DFT results

PBEsol run on Pca2_1 ZrO2:(Gd,Ti) with 6.25% Gd and 3.12% Ti on the cation sublattice and 1.56% charge-compensating V_O on the O sublattice, fully relaxed, one Zr29Gd2TiO63 special quasirandom structure (SQS), single-domain, x_1 along the long axis and x_3 along P, with P referenced to fluorite (remark: not checked against measurements) finished: elastic constant C44 = 72 GPa, elastic constant C55 = 69 GPa, elastic constant C66 = 104 GPa